Compound; Space group; Method; Voigt–Reuss–Hill shear modulus [GPa]; Young's modulus E in the Hill approximation [GPa]; Isotropic Poisson ratio (VRH); Longitudinal wave speed c_L in a polycrystal [km/s]; Polycrystalline shear wave velocity [km/s]; θ_D from elastic constants [K]
Rh4Ti4As3P; Pm; PET-OMat-S (machine-learned potential); 70.45; 186.9; 0.327; 5.851; 2.970; 402.9